Calculated properties

formula; space group; case; theory; remark; result
amorphous In-Ga-Zn-O (In:Ga:Zn = 3:2:1); -; "Zn atom (bonded to 5 O; 3.76 Å from the defect) at an O vacancy holding one H (charge +1; as H on metal; the missing O was bonded to 1 In, 1 Ga and 2 Zn; nearest metals Ga at 1.9 Å, Zn at 2.3 Å, In at 2.5 Å, Zn at 2.6 Å and Ga at 3.2 Å)"; r2SCAN; "not checked against measurements; a learned potential made the glass; includes a lasting rearrangement of the glass; without the cell's charged background, about 0.2 eV higher per unit of positive charge; with the core hole its sign may differ"; "Zn 1s binding energy shift without final-state effects, relative to the Zn average in the defect-free film -0.04 eV; ΔEB(Zn 1s, initial state) with respect to the same site in the defect-free cell 0.02 eV"
F⁻ attack on a Si(OSiH3)F2-OSiH3 cluster representing SiO2 with Si–O bond rupture in aqueous medium; -; 2 additional explicit water molecules, 1 M etchant, associative mechanism; DLPNO-CCSD(T)/CBS//B3LYP-D4 plus ωB97M-V/SMD solvation; "this method missed its lab check; the change with temperature is unreliable"; common logarithm of the transition-state theory (TST) rate per bond per second in 1 molar etchant at 80 °C 1.0
α-quartz SiO2(0001) with 9.7 geminal silanols per nm²; -; "C atom (in a molecule with no bond to the surface; bonded to 3 H and C; one of 2 alike) of intact adsorbed iPrOH, coverage 0.70 per nm²"; HSE06 ΔSCF on r2SCAN+rVV10 geometries; its lab check passed, but had no case like this; C 1s binding energy (referenced to the vacuum level of the adsorbate-free surface, calibrated to one measured line) 290.33 eV
SiH2I2* → SiH2I* + I* on Ni-precovered, Si-terminated NiSi2(111) (15.6 Ni/nm²); -; slab cell with a surface area of 1.15 nm²; optB88-vdW//rev-vdW-DF2; "not checked against measurements; an adsorbed state may be short-lived; it may split as it lands"; reaction energy with each species adsorbed separately -0.66 eV
ZrCp(NMe2)3 adsorbed on bare monoclinic HfO2(001); -; intact molecule, surface coverage 0.95 nm^-2; RPBE-D3//r2SCAN+rVV10; "not checked against measurements; partly dissociated, with a bond stretched by over 18%; the surface is metastable, as it has a lower form; a bond of the surface opens"; adsorption energy, defined as E(adsorbate/surface) − E(surface) − E(free adsorbate) -3.20 eV
ZrN(100) slab, initially bare, with F surface coverage of 1.2 atoms per square nanometre; -; reaction F(g) → F(surface), 0.84 nm² slab cell; RPBE//r2SCAN+rVV10; not checked against measurements; avg. reaction energy, zero to current coverage -5.72 eV
reaction Rh(C2H4)2(Cp)* → Rh(C2H4)(Cp)* + C2H4* on Rh(211) precovered with 11.2 H per nm²; -; slab cell with a surface area of 1.78 nm²; harmonic transition-state theory on optB88-vdW//rev-vdW-DF2; "the same calculation in rev-vdW-DF2 missed its lab check on clean surfaces' barriers; may be too fast, as any rise to the separated fragments isn't counted; further bonds break past the saddle"; log10 γ (reaction probability per gas-phase collision with the surface, no blocking by the layer, 300 °C) 0.0
hexagonal boron nitride; -; Mg substituting for B (MgB), at the measured lattice, charge 0, spin 1/2, about C1 symmetry, nucleus: Mg with 4 N at 1.90 to 2.17 Å, part of the defect, 1.99 Å from the atom with the most spin; DD-PBE0 on HSE06 geometries; the isotropic part lacks core polarization; "isotropic HFCC of magnesium-25 8.76 MHz; ²⁵Mg axial hyperfine parameter b (A∥ = a + 2b) -0.87 MHz"
divanadium nitride; P-31m; vacancy-mediated migration of Zr, occupying the V lattice site, associated with a missing V atom; r2SCAN; -; "Q_Bader(Zr), lowest-energy state 1.40 e; μ(Zr) in the lowest-energy state 0 μ_B; ground-state relaxation volume 4.9 Å^3; minimum Zr-N distance in the ground state 2.08 Å"
wet-etch step cleaving the Si-H bond of SiH2(CH3)-H (cluster model of H-rich SiC or SiCO) with OH⁻ in water; -; 3 additional explicit water molecules, 1 M etchant, associative mechanism; ωB97M-V/SMD//B3LYP-D4; this method missed its lab check; "gas-phase electronic term ΔE‡_gas of the Gibbs energy of activation at 25 °C -5.5 kJ mol⁻¹; solvation part of ΔG_act (continuum model, T = 25 °C) 20.4 kJ mol⁻¹; ZPE correction to the activation free energy at 25 °C 3.7 kJ mol⁻¹; thermal enthalpy contribution to the Gibbs free energy of activation at 25 °C -1.8 kJ mol⁻¹; −TΔS‡ at 25 °C 46.7 kJ mol⁻¹"
amorphous HfO2 on amorphous Al2O3; -; "O atom (bonded to 1 Al at 1.95 Å and 3 Hf at 2.15 to 2.25 Å; 4.5 Å from the defect's centre; 1.2 Å into the amorphous HfO2 from the interface) at interstitial H (charge -1; 3.5 Å into the amorphous HfO2 from the interface) in a stack"; HSE06 ΔSCF; "atoms' shifts narrowly missed their lab check; one small model of the interface; includes a wider rearrangement of the stack"; defect-induced shift in the O 1s binding energy of the same atom -0.16 eV
NH2 adsorbed on amorphous Si3N4 with 4.3 F and 4.3 NH per nm²; -; intact molecule, surface coverage 0.86 nm^-2; r2SCAN+rVV10; "not checked against measurements; one small patch, and a learned potential made the glass; the surface is metastable, as it has a lower form; a bond of the surface opens"; adsorption energy, defined as E(adsorbate/surface) − E(surface) − E(free adsorbate) -1.77 eV
free-standing (001) slab of nonpolar orthorhombic (Pbcn) ZrO2 with 6 cation layers; -; indices for (a, b, c) = (5.0, 5.6, 5.2) Å, 1 H2O(ads) per 28 Å² on each side; r2SCAN+rVV10; "not checked against measurements; the Pbcn crystal isn't quite a minimum; it may have no barrier to the lower form; only metastable"; "tensile surface stress along the 5.03 Å in-plane lattice vector (compression negative) 0.74 N/m; surface stress f⊥ (perpendicular to the 5.03 Å cell edge, positive for tension) -2.22 N/m"
amorphous In-Ga-Zn-O (In:Ga:Zn = 1:3:6); -; Ga atom (bonded to 4 O at 1.79 to 1.89 Å), pristine, quenched model 5; r2SCAN; "such values missed their lab check; a learned potential made the glass; the sign means little, as η is near 1"; "⁷¹Ga quadrupolar coupling constant C_Q -20.4 MHz; quadrupolar asymmetry parameter ηQ 0.94"
SiMe4 adsorbed on bare bixbyite In2O3(111); -; intact molecule, surface coverage 0.56 nm^-2; rev-vdW-DF2//r2SCAN+rVV10; not checked against measurements; adsorption energy, defined as E(adsorbate/surface) − E(surface) − E(free adsorbate) -0.54 eV
ClF3 on unpassivated, bare Pd(111); -; coverage 0.95 per nm², reacted: split into Cl (on Pd) and 3 × F (on Pd), 3 Cl-F bonds opened; rev-vdW-DF2; -; length of the shortest adsorbate-to-surface Cl-Pd bond 2.42 Å